DFT results

Compound; Space group; Functional; ΔH_mix relative to CaF2 (Fm-3m) and CdF2 (Fm-3m) [meV per atom]
CaCdF4; P4/mmm; r2SCAN+D4; 3.317